Relaxed structures from a DFT study of N on O's site next to a vacancy of O in Al2O3 (R-3c)

They can include metastable forms and reference structures, such as a clean host or a free molecule. Learned potentials proposed many of the starting structures, and made any amorphous part.

A periodic cell (Al76NO112, charge +1), relaxed in HSE06:
189
Lattice="4.7596 10.9917 -4.3321 7.1393 -9.6178 -4.3321 -11.8989 -1.374 -4.3321" pbc="T T T"
Al -0.002 -0.008 -11.068
Al 0.014 -2.742 -10.591
Al -2.399 1.375 -10.593
Al 2.373 1.364 -10.511
O -3.089 -5.393 -9.766
O -0.925 -4.118 -9.76
O -3.111 -2.859 -9.75
O -0.725 1.265 -9.757
O -0.916 4.124 -9.751
O 1.655 -2.862 -9.744
O -0.727 -1.263 -9.747
O 4.046 -1.271 -9.727
O -3.306 -0.002 -9.746
O 1.456 -0.01 -9.729
O 6.226 0.005 -9.744
O 4.035 1.264 -9.745
O -3.117 2.862 -9.728
O 1.65 2.862 -9.746
O -3.11 5.384 -9.741
Al -4.754 -5.495 -8.923
Al 0 -5.485 -8.896
Al -2.38 -1.369 -8.904
Al 2.387 -1.382 -8.892
Al 7.149 -1.371 -8.906
Al -4.763 2.741 -8.905
Al -0.01 2.748 -8.901
Al 4.769 2.752 -8.906
Al -2.36 6.86 -8.897
Al -2.371 -4.119 -8.422
Al 2.373 -4.117 -8.416
Al -4.763 -0.005 -8.427
Al -0.002 -0.004 -8.417
Al 4.764 -0.003 -8.409
Al 9.522 0.027 -8.437
Al -2.39 4.116 -8.413
Al 2.377 4.119 -8.428
Al -4.751 8.163 -8.416
Al -4.887 -8.278 -8.319
O -4 -6.82 -7.657
O -3.777 -9.615 -7.561
O -1.673 -8.378 -7.641
O 0.719 -6.76 -7.59
O -6.205 -5.504 -7.575
O -1.46 -5.502 -7.591
O 3.284 -5.483 -7.579
O -4.025 -4.257 -7.59
O 0.72 -4.233 -7.582
O 5.482 -4.229 -7.58
O -6.406 -2.64 -7.58
O -1.651 -2.636 -7.583
O 3.106 -2.635 -7.575
O 7.869 -2.636 -7.58
O -3.839 -1.38 -7.585
O 0.923 -1.375 -7.576
O 5.688 -1.371 -7.576
O 10.449 -1.344 -7.59
O -6.418 -0.114 -7.575
O -1.655 -0.111 -7.583
O 3.112 -0.11 -7.577
O 7.873 -0.11 -7.583
O -4.047 1.481 -7.58
O 0.726 1.487 -7.584
O 5.487 1.486 -7.58
O 10.256 1.499 -7.579
O -1.46 2.748 -7.581
O 3.302 2.747 -7.585
O 8.06 2.742 -7.584
O -6.237 2.751 -7.583
O -4.043 4.005 -7.578
O 0.728 4.009 -7.581
O 5.489 4.01 -7.59
O -6.408 5.616 -7.586
O -1.647 5.596 -7.576
O 3.106 5.604 -7.591
O -3.824 6.842 -7.571
O 0.928 6.865 -7.583
O -6.4 8.132 -7.579
O -1.637 8.118 -7.571
O -6.469 -8.335 -7.524
O -4.005 9.646 -7.519
Al -2.379 -6.879 -6.751
Al 9.516 -2.665 -6.751
Al 4.76 5.499 -6.761
Al 2.377 -6.865 -6.739
Al -7.164 -6.848 -6.711
Al -4.754 -2.754 -6.742
Al -0.002 -2.745 -6.734
Al 4.758 -2.74 -6.736
Al -7.134 1.364 -6.741
Al -2.391 1.374 -6.748
Al 2.377 1.372 -6.744
Al 7.143 1.378 -6.745
Al -4.762 5.484 -6.73
Al 0.002 5.494 -6.738
Al -2.345 9.596 -6.71
Al -9.396 2.949 -6.417
Al 2.392 -9.611 -6.258
Al -4.767 -5.491 -6.257
Al -0.002 -5.494 -6.254
Al 4.746 -5.471 -6.251
Al -7.135 -1.393 -6.265
Al -2.379 -1.374 -6.257
Al 2.376 -1.373 -6.25
Al 7.127 -1.364 -6.256
Al -4.771 2.747 -6.263
Al -0.009 2.744 -6.262
Al 4.766 2.746 -6.266
Al 2.381 6.883 -6.266
Al 7.136 6.87 -6.262
Al -2.375 6.86 -6.247
O 4.049 -9.718 -5.427
O 1.655 -8.131 -5.421
N 6.584 -8.036 -5.399
O -0.927 -6.884 -5.435
O 3.841 -6.857 -5.418
O -3.113 -5.618 -5.436
O 1.647 -5.609 -5.417
O 6.436 -5.563 -5.439
O -5.48 -4.012 -5.415
O -0.731 -4.012 -5.419
O 4.029 -4.001 -5.407
O -8.047 -2.764 -5.406
O -3.303 -2.752 -5.421
O 1.455 -2.746 -5.411
O 6.219 -2.739 -5.412
O -10.193 -1.498 -5.397
O -5.493 -1.489 -5.414
O -0.728 -1.483 -5.413
O 4.03 -1.482 -5.414
O -7.905 0.101 -5.407
O -3.122 0.11 -5.423
O 1.653 0.117 -5.419
O 6.406 0.117 -5.414
O -5.711 1.37 -5.417
O -0.929 1.376 -5.419
O 3.835 1.388 -5.402
O -7.904 2.644 -5.429
O -3.127 2.632 -5.432
O 1.652 2.641 -5.425
O 6.406 2.636 -5.415
O -5.5 4.23 -5.417
O -0.721 4.228 -5.397
O 4.033 4.232 -5.423
O -3.308 5.491 -5.413
O 1.453 5.494 -5.411
O 6.216 5.494 -5.42
O -0.723 6.754 -5.409
O 4.037 6.764 -5.434
O 1.656 8.362 -5.417
O 6.413 8.35 -5.412
O 3.846 9.621 -5.424
Al 4.823 -8.23 -4.623
Al -2.378 -4.125 -4.582
Al 2.374 -4.122 -4.572
Al -4.769 -0.009 -4.572
Al 0 0.007 -4.564
Al 4.758 -0.002 -4.575
Al -2.402 4.121 -4.584
Al 2.38 4.118 -4.648
Al 4.75 8.252 -4.584
Al -9.404 -0.206 -4.41
Al 2.395 -6.878 -4.091
Al 4.764 -2.751 -4.089
Al -4.751 -2.749 -4.088
Al 0.002 -2.735 -4.088
Al -7.131 1.374 -4.092
Al -2.406 1.358 -4.117
Al 2.386 1.373 -4.101
Al -0.01 5.499 -4.081
Al 4.787 5.516 -4.125
O 0.922 -4.115 -3.252
O -1.651 -2.857 -3.255
O -4.027 -1.258 -3.25
O -6.229 -0.008 -3.251
O -1.452 0.017 -3.264
O -4.047 1.263 -3.259
O 0.763 1.296 -3.273
O -1.721 2.877 -3.3
O 3.117 5.462 -3.314
O 3.101 -5.379 -3.245
O 3.113 -2.86 -3.245
O 0.738 -1.245 -3.239
O 3.308 0.001 -3.248
O 3.084 2.883 -3.202
O 0.943 4.09 -3.181
Al -0.149 2.72 -2.494
Al -2.36 -1.36 -2.416
Al 2.389 -1.377 -2.411
Al 0.03 0.037 -1.889

A periodic cell (Al76NO112, charge +3), relaxed in HSE06:
189
Lattice="4.7596 10.9917 -4.3321 7.1393 -9.6178 -4.3321 -11.8989 -1.374 -4.3321" pbc="T T T"
Al 0.007 -0.015 -11.09
Al 0.017 -2.766 -10.604
Al -2.375 1.375 -10.614
Al 2.374 1.375 -10.586
O -0.912 -4.133 -9.757
O 1.671 -2.89 -9.752
O -0.707 -1.271 -9.775
O 1.464 -0.01 -9.752
O 1.649 2.866 -9.75
O -0.929 4.135 -9.761
O -3.106 -5.378 -9.745
O -3.108 -2.856 -9.746
O 4.036 -1.274 -9.745
O -3.298 0.012 -9.731
O 6.213 -0.003 -9.746
O -0.74 1.259 -9.738
O 4.019 1.254 -9.737
O -3.11 2.849 -9.739
O -3.116 5.383 -9.737
Al -2.353 -1.386 -8.988
Al -4.786 2.74 -8.995
Al -4.755 -5.479 -8.893
Al 0.001 -5.494 -8.901
Al 2.394 -1.393 -8.907
Al 7.133 -1.37 -8.897
Al 4.737 2.748 -8.897
Al 0.012 2.763 -8.943
Al -2.376 6.885 -8.908
Al -4.804 -0.035 -8.454
Al 0.057 -0.015 -8.458
Al -2.383 4.163 -8.453
Al -4.754 -8.231 -8.403
Al -2.377 -4.146 -8.439
Al 2.393 -4.132 -8.435
Al 4.748 0.001 -8.41
Al 9.526 -0.009 -8.411
Al 2.376 4.129 -8.42
Al -4.756 8.237 -8.423
O -3.848 -9.62 -7.58
O -6.414 -8.354 -7.581
O -1.679 -8.351 -7.576
O 0.718 -6.761 -7.581
O -4.032 -6.742 -7.573
O -6.216 -5.48 -7.576
O -1.453 -5.501 -7.584
O 3.339 -5.547 -7.646
O 0.754 -4.259 -7.592
O -4.021 -4.213 -7.578
O -1.603 -2.672 -7.624
O 3.12 -2.654 -7.583
O -6.406 -2.621 -7.573
O 7.882 -2.616 -7.578
O 0.933 -1.391 -7.592
O 5.686 -1.365 -7.575
O 10.449 -1.382 -7.583
O -1.622 -0.17 -7.628
O -6.427 -0.114 -7.584
O 3.099 -0.121 -7.576
O 7.871 -0.101 -7.58
O -4.104 1.483 -7.614
O 0.714 1.491 -7.592
O 5.477 1.484 -7.583
O 10.245 1.486 -7.581
O -6.28 2.72 -7.625
O 3.288 2.748 -7.581
O 8.062 2.75 -7.581
O -1.454 2.784 -7.625
O 0.717 4.022 -7.584
O 5.478 4.012 -7.578
O -6.399 5.587 -7.586
O -1.647 5.619 -7.586
O 3.1 5.614 -7.583
O -3.827 6.86 -7.578
O 0.923 6.889 -7.583
O -6.402 8.117 -7.586
O -1.645 8.148 -7.58
O -4.04 9.729 -7.581
O 5.531 -4.199 -7.539
O -3.803 -1.324 -7.518
O -4.016 3.953 -7.529
Al -2.396 1.359 -7.222
Al -7.133 -6.858 -6.752
Al 0.059 -2.782 -6.754
Al -7.207 1.335 -6.761
Al 7.125 1.377 -6.757
Al -2.391 -6.861 -6.73
Al 2.338 -6.835 -6.709
Al -4.762 -2.74 -6.736
Al 4.761 -2.721 -6.719
Al 9.531 -2.747 -6.744
Al 2.368 1.372 -6.745
Al -4.75 5.495 -6.745
Al 0 5.516 -6.746
Al 4.75 5.495 -6.75
Al -2.412 9.605 -6.718
Al -2.284 -1.531 -6.385
Al -4.956 2.751 -6.397
Al -4.757 -5.481 -6.257
Al -0.019 -5.5 -6.251
Al -7.151 -1.381 -6.265
Al 2.379 -1.368 -6.258
Al 7.139 -1.375 -6.256
Al 4.734 2.745 -6.265
Al -9.519 2.763 -6.258
Al 0.01 2.781 -6.293
Al -2.37 6.87 -6.264
Al 2.38 6.863 -6.256
Al 7.135 6.876 -6.262
Al 2.352 -9.608 -6.171
Al 4.782 -5.48 -6.176
O 4.028 -9.716 -5.426
O 1.637 -8.117 -5.392
O 6.399 -8.13 -5.425
O -0.931 -6.867 -5.412
O 3.84 -6.88 -5.432
O -3.112 -5.596 -5.411
O 1.654 -5.599 -5.426
O 6.426 -5.602 -5.387
O -5.478 -3.983 -5.414
O -0.728 -3.999 -5.425
O 4.025 -4.009 -5.414
O -8.059 -2.746 -5.413
O -3.283 -2.712 -5.421
O 1.45 -2.743 -5.419
O 6.216 -2.737 -5.403
O -10.243 -1.489 -5.412
O -0.757 -1.466 -5.422
O 4.025 -1.486 -5.411
O -5.48 -1.448 -5.408
O -7.856 0.12 -5.409
O 1.627 0.11 -5.417
O 6.413 0.108 -5.403
O -10.434 1.377 -5.41
O -5.613 1.372 -5.417
N -2.405 1.377 -5.417
O -0.889 1.375 -5.418
O 3.819 1.371 -5.417
O -7.852 2.626 -5.423
O 1.627 2.63 -5.419
O 6.396 2.622 -5.439
O -5.471 4.193 -5.426
O -0.757 4.214 -5.413
O 4.016 4.235 -5.424
O -3.276 5.458 -5.413
O 1.447 5.492 -5.417
O 6.214 5.5 -5.419
O -0.727 6.751 -5.408
O 4.028 6.758 -5.418
O 1.639 8.362 -5.425
O 6.413 8.356 -5.419
O 3.831 9.613 -5.402
Al 4.763 -8.243 -4.55
Al -2.377 -4.122 -4.567
Al 2.378 -4.114 -4.567
Al -9.527 -0.009 -4.565
Al 4.737 0 -4.578
Al 2.373 4.109 -4.58
Al 4.766 8.24 -4.576
Al 0.007 -0.034 -4.541
Al -4.958 -0.006 -4.438
Al -2.281 4.273 -4.447
Al 2.366 -6.869 -4.073
Al -0.003 -2.763 -4.086
Al -4.758 -2.745 -4.092
Al 4.762 -2.737 -4.079
Al -7.206 1.408 -4.072
Al 2.358 1.363 -4.099
Al 0.052 5.528 -4.079
Al 4.728 5.506 -4.114
Al -2.399 1.389 -3.613
O 0.923 -4.127 -3.255
O -4.02 -1.204 -3.306
O 3.076 2.85 -3.255
O 3.1 5.379 -3.251
O 3.111 -5.388 -3.25
O -1.653 -2.861 -3.25
O 3.108 -2.861 -3.249
O 0.718 -1.271 -3.248
O -6.281 0.025 -3.207
O -1.456 -0.035 -3.21
O 3.292 -0.001 -3.249
O -4.105 1.265 -3.219
O 0.71 1.253 -3.243
O -1.624 2.915 -3.204
O 0.922 4.13 -3.245
Al -2.386 -1.411 -2.38
Al 2.378 -1.38 -2.408
Al 0.052 2.758 -2.374
Al 0.014 -0.014 -1.89

A periodic cell (Al76NO112, charge +2, net moment 1 μB), relaxed in HSE06:
189
Lattice="4.7596 10.9917 -4.3321 7.1393 -9.6178 -4.3321 -11.8989 -1.374 -4.3321" pbc="T T T"
Al 0.002 -0.009 -11.079
Al 0.011 -2.763 -10.604
Al -2.378 1.374 -10.599
Al 2.372 1.37 -10.58
O -0.916 -4.139 -9.769
O -3.109 -2.87 -9.755
O 1.654 -2.871 -9.751
O -0.723 -1.265 -9.751
O -3.107 5.386 -9.751
O -3.105 -5.39 -9.75
O 4.033 -1.272 -9.744
O -3.296 -0.009 -9.749
O 1.453 -0.007 -9.741
O 6.218 -0.012 -9.747
O -0.744 1.254 -9.717
O 4.021 1.25 -9.732
O -3.105 2.852 -9.746
O 1.65 2.856 -9.739
O -0.923 4.124 -9.747
Al -2.377 -1.39 -8.989
Al -4.757 -5.491 -8.897
Al 0.016 -5.497 -8.917
Al 2.384 -1.387 -8.907
Al 7.138 -1.387 -8.903
Al -4.762 2.745 -8.94
Al 4.754 2.741 -8.899
Al 0.01 2.756 -8.915
Al -2.383 6.878 -8.906
Al -2.372 -4.171 -8.457
Al -4.755 -8.238 -8.404
Al 2.393 -4.13 -8.437
Al -4.764 -0.023 -8.436
Al 0.022 -0.013 -8.431
Al 4.754 -0.006 -8.408
Al 9.521 -0.005 -8.427
Al 2.382 4.114 -8.415
Al -2.387 4.153 -8.448
Al -4.762 8.235 -8.424
O -1.582 -2.702 -7.651
O -3.846 -9.622 -7.573
O -6.409 -8.36 -7.577
O -1.676 -8.358 -7.572
O -4.028 -6.753 -7.569
O 0.736 -6.772 -7.585
O -6.211 -5.488 -7.572
O -1.446 -5.514 -7.588
O 3.318 -5.504 -7.58
O 0.754 -4.265 -7.593
O -4.015 -4.228 -7.58
O 5.495 -4.223 -7.572
O -6.41 -2.634 -7.575
O 3.11 -2.644 -7.582
O 7.874 -2.638 -7.588
O 0.924 -1.386 -7.584
O 5.685 -1.376 -7.578
O 10.443 -1.377 -7.592
O -6.409 -0.124 -7.582
O 3.103 -0.12 -7.577
O 7.871 -0.114 -7.586
O -4.005 1.422 -7.574
O 0.706 1.481 -7.567
O 5.49 1.479 -7.581
O 10.248 1.481 -7.582
O -6.206 2.721 -7.592
O 3.298 2.741 -7.575
O 8.066 2.742 -7.585
O -1.458 2.791 -7.579
O -4.026 3.985 -7.591
O 0.727 4.005 -7.575
O 5.489 4 -7.584
O -6.404 5.599 -7.592
O -1.647 5.615 -7.587
O 3.109 5.603 -7.581
O -3.833 6.863 -7.584
O 0.925 6.873 -7.585
O -6.413 8.124 -7.587
O -1.649 8.144 -7.582
O -4.043 9.724 -7.576
O -3.8 -1.375 -7.527
O -1.675 -0.156 -7.533
Al -2.317 1.414 -6.898
Al 0.078 -2.798 -6.754
Al 9.527 -2.756 -6.76
Al -7.136 -6.867 -6.748
Al -2.385 -6.868 -6.728
Al 2.381 -6.863 -6.738
Al -4.774 -2.762 -6.741
Al 4.76 -2.745 -6.735
Al -7.15 1.354 -6.749
Al 2.379 1.368 -6.737
Al 7.139 1.369 -6.748
Al -4.757 5.485 -6.748
Al 0 5.497 -6.739
Al 4.761 5.487 -6.743
Al -2.413 9.599 -6.711
Al -2.269 -1.626 -6.418
Al -4.755 -5.498 -6.255
Al 0 -5.519 -6.258
Al -7.155 -1.378 -6.268
Al 2.391 -1.373 -6.258
Al 7.137 -1.385 -6.263
Al -9.509 2.748 -6.261
Al -4.787 2.736 -6.304
Al 4.757 2.74 -6.256
Al 0.015 2.753 -6.251
Al -2.377 6.862 -6.26
Al 2.381 6.862 -6.253
Al 7.138 6.869 -6.262
Al 2.376 -9.628 -6.184
Al 4.779 -5.484 -6.219
O 4.035 -9.728 -5.429
O 1.66 -8.134 -5.419
O 6.414 -8.141 -5.419
O -0.923 -6.88 -5.413
O 3.843 -6.883 -5.429
O -3.107 -5.609 -5.41
O 1.656 -5.616 -5.42
O 6.425 -5.605 -5.384
O -5.478 -3.993 -5.415
O -0.723 -4.018 -5.428
O 4.033 -4.01 -5.408
O 1.458 -2.751 -5.42
O -8.061 -2.747 -5.416
O -3.28 -2.739 -5.422
O 6.219 -2.749 -5.41
O -10.247 -1.491 -5.419
O -5.477 -1.458 -5.409
O -0.753 -1.503 -5.436
O 4.034 -1.488 -5.413
O -7.867 0.109 -5.404
O 1.64 0.104 -5.418
O 6.424 0.102 -5.402
O -5.673 1.345 -5.416
O -0.989 1.318 -5.44
O -10.432 1.37 -5.408
O 3.832 1.367 -5.415
O -7.858 2.628 -5.419
O 1.641 2.625 -5.406
O 6.418 2.623 -5.418
O -5.482 4.219 -5.431
O -0.742 4.211 -5.404
O 4.034 4.226 -5.415
O -3.299 5.487 -5.419
O 1.453 5.487 -5.417
O 6.217 5.491 -5.422
O -0.728 6.746 -5.417
O 4.03 6.753 -5.42
O 1.642 8.362 -5.435
O 6.409 8.355 -5.424
O 3.831 9.621 -5.433
N -3.135 2.501 -5.346
Al 4.769 -8.245 -4.568
Al -2.369 -4.142 -4.56
Al 2.383 -4.129 -4.572
Al -9.527 -0.015 -4.565
Al -0.002 -0.029 -4.587
Al 4.756 -0.003 -4.577
Al 2.384 4.116 -4.572
Al 4.759 8.239 -4.585
Al -2.376 4.161 -4.531
Al -4.993 -0.009 -4.425
Al 2.381 -6.873 -4.088
Al -4.761 -2.763 -4.091
Al -0.001 -2.769 -4.089
Al 4.759 -2.749 -4.088
Al -7.207 1.409 -4.082
Al 2.37 1.365 -4.091
Al 0.009 5.492 -4.085
Al 4.763 5.49 -4.099
Al -2.273 1.492 -3.953
O 3.113 -5.389 -3.252
O 0.924 -4.131 -3.255
O -1.655 -2.864 -3.258
O 3.105 -2.862 -3.252
O 0.709 -1.264 -3.261
O -4.036 -1.226 -3.309
O -1.507 -0.012 -3.312
O -4.012 1.242 -3.316
O 0.702 1.255 -3.258
O 3.117 5.373 -3.254
O -6.282 0.027 -3.189
O 3.296 -0.005 -3.249
O 3.105 2.848 -3.248
O -1.592 2.915 -3.182
O 0.935 4.123 -3.241
Al -2.384 -1.384 -2.413
Al 2.374 -1.382 -2.412
Al 0.046 2.759 -2.367
Al 0.013 -0.003 -1.919

A periodic cell (Al76NO112, charge +3), relaxed in HSE06:
189
Lattice="4.7596 10.9917 -4.3321 7.1393 -9.6178 -4.3321 -11.8989 -1.374 -4.3321" pbc="T T T"
O 0.963 1.242 -11.876
Al -0.007 -0.077 -11.014
Al 0.016 -2.759 -10.591
Al -2.406 1.368 -10.568
Al 2.396 1.332 -10.532
O -3.07 -5.275 -9.804
O -0.903 -4.106 -9.752
O -3.306 0.006 -9.752
O -0.73 1.265 -9.766
O 1.623 2.858 -9.81
O -0.885 4.116 -9.802
O -3.086 5.393 -9.76
O 1.659 -2.859 -9.746
O -3.106 -2.829 -9.738
O -0.729 -1.269 -9.741
O 4.036 -1.267 -9.73
O 1.457 -0.018 -9.71
O 6.22 -0.002 -9.744
O 4.036 1.251 -9.729
O -3.103 2.872 -9.741
O -3.297 -7.925 -9.479
Al 0.007 -5.496 -8.915
Al -4.62 -5.333 -8.855
Al -2.383 -1.352 -8.899
Al 2.392 -1.383 -8.885
Al 7.145 -1.37 -8.91
Al -4.768 2.749 -8.91
Al -0.001 2.74 -8.904
Al 4.753 2.745 -8.904
Al -2.409 6.89 -8.877
Al 2.342 -4.104 -8.451
Al -2.308 -4.077 -8.433
Al -4.769 0.009 -8.424
Al 0.011 -0.008 -8.395
Al 4.763 -0.003 -8.411
Al 9.521 0.012 -8.431
Al -2.395 4.121 -8.41
Al 2.377 4.114 -8.438
Al -4.766 8.232 -8.414
N -3.939 -7.084 -8.324
Al -4.896 -8.601 -8.215
O -6.495 -8.354 -7.581
O -1.622 -8.406 -7.563
O 0.696 -6.763 -7.588
O -6.1 -5.562 -7.61
O -1.468 -5.503 -7.602
O 3.212 -5.522 -7.645
O 0.714 -4.236 -7.583
O -6.389 -2.654 -7.583
O 3.111 -2.656 -7.57
O -1.64 -2.615 -7.572
O 7.864 -2.622 -7.59
O -3.832 -1.36 -7.579
O 0.93 -1.38 -7.563
O 5.691 -1.375 -7.572
O 10.446 -1.352 -7.591
O -6.422 -0.111 -7.58
O -1.644 -0.1 -7.577
O 3.117 -0.124 -7.563
O 7.875 -0.099 -7.586
O -4.037 1.49 -7.584
O 0.732 1.491 -7.579
O 5.481 1.49 -7.578
O 10.271 1.527 -7.615
O -6.229 2.747 -7.591
O 3.287 2.743 -7.591
O -1.454 2.753 -7.588
O 8.037 2.752 -7.596
O -4.037 4.011 -7.584
O 0.727 4.01 -7.596
O 5.469 4.015 -7.589
O -6.415 5.608 -7.591
O -1.646 5.6 -7.588
O 3.091 5.608 -7.602
O -3.837 6.864 -7.583
O 0.916 6.862 -7.594
O -6.407 8.113 -7.573
O -1.651 8.129 -7.564
O -4.013 9.699 -7.558
O -3.982 -4.263 -7.534
O 5.469 -4.269 -7.522
Al -2.343 -6.909 -6.785
Al 2.301 -6.913 -6.752
Al 9.522 -2.696 -6.763
Al -2.386 1.378 -6.752
Al -4.766 5.491 -6.752
Al -7.155 -6.859 -6.723
Al -4.75 -2.699 -6.727
Al 0.007 -2.747 -6.73
Al 4.761 -2.725 -6.739
Al -7.148 1.383 -6.744
Al 2.386 1.367 -6.744
Al 7.126 1.376 -6.742
Al -0.001 5.494 -6.739
Al 4.749 5.503 -6.749
Al -2.366 9.61 -6.722
Al 4.488 -5.462 -6.413
Al 2.37 -9.631 -6.266
Al -0.014 -5.486 -6.259
Al -7.142 -1.367 -6.259
Al -2.373 -1.37 -6.252
Al 7.152 -1.352 -6.269
Al -4.775 2.746 -6.269
Al 0.006 2.746 -6.267
Al 4.763 2.748 -6.263
Al -9.477 2.855 -6.284
Al 2.374 6.873 -6.261
Al 2.383 -1.379 -6.247
Al -2.38 6.877 -6.248
Al 7.135 6.873 -6.249
Al -4.825 -5.386 -6.115
O -3.144 -5.64 -5.484
O 4.03 -9.72 -5.43
O 1.647 -8.131 -5.421
O 6.428 -7.965 -5.441
O -0.94 -6.874 -5.428
O 3.834 -6.841 -5.435
O 1.645 -5.608 -5.421
O -5.527 -3.953 -5.391
O -0.738 -4.01 -5.419
O 4.048 -4.041 -5.399
O 6.243 -2.779 -5.416
O -8.073 -2.733 -5.411
O -3.313 -2.748 -5.417
O 1.46 -2.75 -5.404
O -5.493 -1.472 -5.416
O -0.729 -1.485 -5.405
O 4.049 -1.509 -5.41
O -10.253 -1.431 -5.402
O -7.889 0.124 -5.419
O -3.104 0.114 -5.411
O 1.657 0.117 -5.41
O 6.411 0.111 -5.415
O -5.691 1.375 -5.417
O -0.915 1.39 -5.387
O 3.837 1.381 -5.408
O -3.11 2.629 -5.425
O 1.641 2.646 -5.391
O 6.411 2.638 -5.421
O -7.862 2.652 -5.427
O -5.495 4.239 -5.434
O -0.727 4.225 -5.4
O 4.034 4.233 -5.424
O -3.301 5.5 -5.42
O 1.446 5.485 -5.402
O 6.216 5.5 -5.419
O -0.735 6.745 -5.4
O 4.026 6.76 -5.426
O 1.655 8.364 -5.422
O 6.412 8.375 -5.419
O 3.842 9.642 -5.412
Al -2.395 4.123 -4.656
Al 4.658 -8.243 -4.586
Al -2.381 -4.12 -4.581
Al 2.366 -4.119 -4.554
Al -4.766 0.002 -4.58
Al 0.006 -0.015 -4.593
Al 4.769 -0.006 -4.575
Al 2.404 4.128 -4.608
Al 4.757 8.243 -4.577
Al -9.448 -0.044 -4.483
Al 2.345 -6.851 -4.083
Al 4.78 -2.758 -4.088
Al -4.764 -2.729 -4.07
Al -0.003 -2.749 -4.085
Al -7.127 1.368 -4.103
Al -2.408 1.355 -4.11
Al 2.414 1.368 -4.108
Al -0.014 5.51 -4.084
Al 4.766 5.502 -4.105
O -1.654 -2.855 -3.252
O -4.025 -1.254 -3.25
O -6.216 -0.006 -3.25
O 3.314 -0.007 -3.253
O -4.041 1.264 -3.254
O 3.089 5.398 -3.278
O 3.108 -5.38 -3.248
O 0.924 -4.117 -3.247
O 3.136 -2.872 -3.246
O 0.739 -1.257 -3.244
O -1.437 0.033 -3.226
O 0.775 1.246 -3.229
O -1.699 2.894 -3.215
O 3.054 2.877 -3.211
O 0.828 4.131 -3.126
Al -0.04 2.656 -2.605
Al -2.377 -1.373 -2.414
Al 2.4 -1.379 -2.411
Al 0.022 -0.032 -1.937
